| compound | case | functional | remark | BDE at 0 K [eV] |
|---|---|---|---|---|
| gas-phase dissociation SiF2(NEt2) → SiF(NEt2) + F | - | CCSD(T)//ωB97X-D3(BJ) | not checked against measurements | 4.47 |
| dissociation of PtF4 into PtF3 and F in the gas phase | - | r2SCAN-D4//ωB97X-D3(BJ) | not checked against measurements | 3.56 |
| gas-phase dissociation nPrOH → CH3CH2CHOH + H | parent molecule: 1-propanol | CCSD(T)//ωB97X-D3(BJ) | not checked against measurements | 4.04 |
| the gas-phase dissociation HfCl3(NHMe) → HfCl2(NHMe) + Cl | - | PBE0-D3(BJ)//ωB97X-D3(BJ) | not checked against measurements | 5.24 |
| gas-phase dissociation PtMe2 → PtMe + CH3 | - | B2GP-PLYP-D3(BJ)//ωB97X-D3(BJ) | not checked against measurements; includes a large, rough spin-orbit shift | 2.77 |
| the gas-phase dissociation LaF → La + F | - | ωB97M-V//ωB97X-D3(BJ) | not checked against measurements; includes a large, rough spin-orbit shift; spin-contaminated; an atom's spin-orbit lowering may be too small | 6.66 |
| the gas-phase dissociation Al(NCO)3 → Al(NCO)2 + NCO | - | ωB97M-V//ωB97X-D3(BJ) | not checked against measurements | 5.39 |
| gas-phase dissociation InH(OtBu) → InH + OtBu | - | r2SCAN-D4//ωB97X-D3(BJ) | not checked against measurements | 2.01 |